Simulation summary

intermetallic MgRh5 (P-62m, no. 189), +1% (0001) biaxial strain by r²SCAN -> lowest optical phonon at the zone centre (negative if imaginary) 129.2 cm⁻¹